Simulation summary

We ran DFT-PBEsol on Y6BiO12 in R-3 (-4.5% biaxial strain in the (11-20) plane, other dimensions held) (remark: without LO-TO splitting) and found that its highest zone-center phonon frequency is 707 cm-1.
We ran optB88-vdW on ordered Cs0.5Rb0.5VN2 in F-43m, no. 216 and found that its calculated smallest direct gap is 0.558 eV.
We ran DFT-PBEsol on Zn7Al in P-6m2, no. 187 and found that its bulk modulus is 82 GPa.
We ran SevenNet-0+D3(BJ) (machine-learned potential) on BaMgB2O5 in C2 and found that its shear modulus (Hill average) is 24.38 GPa, its Young's modulus (Hill average) is 63.63 GPa, its Poisson's ratio (Hill average) is 0.305, its longitudinal speed of sound in a polycrystal is 4.862 km/s, its transverse speed of sound in a polycrystal is 2.575 km/s and its elastic Debye temperature is 362.4 K.
When Mo4WRu3 in P4/mmm, no. 123 (on the lattice of Ti4WRu3) is calculated with DFT-PBEsol, the density of states within about 0.2 eV of the Fermi level is 1.647 states/eV per atom.
When HfTiMoNi in P4mm, no. 99 is calculated with rSCAN (remark: doubtful: it includes the strain energy of another functional's geometry), the formation energy is -0.3 eV/atom.
When La2Rh2Ag in P2/m, no. 10 (-2.4% biaxial strain in the (001) plane) is calculated with HSE12s, the density of states within about 0.2 eV of the Fermi level is 0.477 states/eV per atom.
We ran HSE06+D3(BJ) on H4SnP2F2 in C2/m, no. 12 (-3% biaxial strain in the (001) plane) and found that its volume is 14 Å³/atom.